First-principles data

CuGaSSe (Ama2) was studied in PET-OMAD-S (machine-learned potential), where its formation energy equals -0.49 eV per atom.